First-principles data

Crystal & Space group & System & Theory & Remark & Result \\
\hline
AlN(10-10) with one OH adsorbed at each top-layer Al site and one H at each top-layer N site & - & C atom (bonded to 3 H and Ga; one of 3 alike) of intact adsorbed GaMe3, areal coverage of 1.08 per square nanometer & PBEsol ΔSCF on r2SCAN+rVV10 geometries & its lab check passed, but had no case like this; the surface is metastable, as it has a lower form & C 1s BE (vs. E_vac of the adsorbate-free surface, one-point calibration to experiment) 287.94 eV \\
amorphous indium gallium zinc oxide with an atomic ratio of In:Ga:Zn = 5:1:6 & - & In atom (bonded to 6 O; 3.68 Å from the defect) at interstitial H (charge -1; as a hydroxyl; nearest metals In at 2.7 Å, Zn at 2.7 Å, Ga at 2.8 Å, Zn at 2.8 Å and Zn at 3.3 Å) & HSE06 on r2SCAN geometries & such values missed their lab check, which had only other elements; a learned potential made the glass; it may ionize in a larger cell; metals trap two of the electrons, and in HSE06 such forms are almost never as stable as charge +1; the sign means little, as η is near 1 & ¹¹⁵In quadrupolar coupling constant C_Q -173 MHz \\
gallium nitride & - & Mn incorporated on the Ga sublattice paired with Si incorporated on the Ga sublattice, most stable configuration of each charge state & HSE06 hybrid DFT & the pair may not be bound; not checked against measurements & formation energy change ΔE_form at the VBM for defect charge +2 and a -1.5% hydrostatic change in cell volume -90 meV; formation energy change ΔE_form at the VBM for defect charge +2 and a +1.5% hydrostatic change in cell volume 86 meV; ΔE_form (-2% biaxial strain, (001) plane, q = +2, E_F at VBM) 21 meV; ΔE_form (+2% biaxial strain, (001) plane, q = +2, E_F at VBM) 236 meV; change in defect formation energy at -1% strain under uniaxial stress along [100] for charge state +2, most favorable orientation, Fermi level at the VBM 45 meV; change in defect formation energy at +1% strain under uniaxial stress along [100] for charge state +2, most favorable orientation, Fermi level at the VBM 26 meV \\
amorphous In-Ga-Zn oxide (In:Ga:Zn = 1:3:2) & - & Ga atom (neighbours O at 1.82, 1.86 and 1.90 Å; H at 1.60 Å; nearest metal In at 2.97 Å; 1.6 Å from the defect) at an O vacancy holding one H (charge -1; as H on metal; the missing O was bonded to 2 In, 1 Ga and 1 Zn; nearest metals Ga at 2.1 Å, In at 2.2 Å, Zn at 2.2 Å, In at 2.4 Å and Zn at 3.2 Å) & HSE06 on r2SCAN geometries & such values missed their lab check; a learned potential made the glass; it may ionize in a larger cell; metals trap two of the electrons, and in HSE06 such forms are almost never as stable as charge +1 & C_Q(⁷¹Ga) -18.4 MHz; EFG asymmetry parameter η 0.52 \\
tetragonal STO & I4/mcm & Mn incorporated on the Ti sublattice, spin-polarized, total moment 4 μB at charge state -1 and 5 μB at charge state -2 & HISS & depends on the cell's size; may include a distortion of the host itself; this method missed its lab check & (-1/-2) CTL above the VBM 3.03 eV; (-1/-2) CTL below the CBM 1.02 eV \\
reaction Ru(EtCp)2* → Ru(cyclo[C(CH2CH3)CCHCHCH])(EtCp)* + H* on Ru(10-15) precovered with 1.2 (EtCp) per nm² & - & lateral cell area: 1.69 nm² & rev-vdW-DF2 & - & ΔE_ZPE‡ for the forward reaction -0.20 eV \\
vapor-phase conversion of MoCl4 into MoCl6 via Cl2 oxidative addition & - & - & PBE0-D3(BJ)//ωB97X-D3(BJ) & the same calculation in ωB97M-V missed its lab check on transition metals' reaction enthalpies & reaction enthalpy ΔH_r (298 K) -60.5 kJ/mol \\
initially bare Cu(111), then modified (added H: 27.3 per nm²) & - & recoil ejection of Cu from the surface, kick along the outward normal to the Cu atom, which has 9 Cu-Cu and 4 Cu-H bonds to the surface and lies 0.98 Å below the highest atom, 0.66 nm² cell at 0 K & r2SCAN meta-GGA & this method missed its lab check on differences between elements' cohesive energies & rigid dissociation energy for loss of neutral Cu (no atoms relaxed) 4.82 eV \\
•Si≡Si3 defect near the HfO2/Si(001) interface & - & 0.6 Å into the Si from interface 1, the upper (001) face of Si against HfO2, total charge +1, reaction: Si-H → bare Si + H in a nearby bond & HISS + transition-state theory with a kT/h prefactor & one path at one site in one model; the same calculation in HSE06 missed its lab check & log10 k_r (s⁻¹, ZPE-corrected, T = 125 °C) -0.6; log10 k_r (s⁻¹, ZPE-corrected, T = 400 °C) 5.2 \\
clean W(110) surface & - & surface W atom (bonded to 10 W, and to Ga and C of the adsorbate; 0.1 Å above the adsorbate-free surface's top heavy atom) beside the adsorbed product of the step GaMe3 → GaMe2* + Me*, areal coverage of 0.88 per square nanometer & r2SCAN+rVV10 & the product may have lower forms & minimum W–W bond length 2.70 angstrom; longest W–W bond 3.25 angstrom; W–Ga bond length to the adsorbate 2.61 angstrom; W–C bond length to the adsorbate 2.64 angstrom \\
interstitial O near the interface of SiO2 on Si0.5Ge0.5(001) strained to Si & - & 0.4 Å into the Si0.5Ge0.5 from interface 1, bonded to 1 Ge + 1 Si at charge 0 & r2SCAN meta-GGA & one site in one model; shallow levels aren't counted; includes a wider rearrangement of the stack & charge state stable throughout the band gap of Si0.5Ge0.5 0.00 e \\
bare Pnma-NiSi(010) (shortest cell edge along b) & - & C atom (bonded to 3 F, and to Si of the surface) of intact adsorbed CF3, areal coverage of 0.89 per square nanometer & r2SCAN ΔSCF on r2SCAN+rVV10 geometries & its lab check passed, but had no case like this; the thin slab distorts; the surface is metastable, as it has a lower form; at best metastable, as a reacted form is lower & BE(C 1s) relative to the Fermi edge with single-line experimental calibration 290.22 eV \\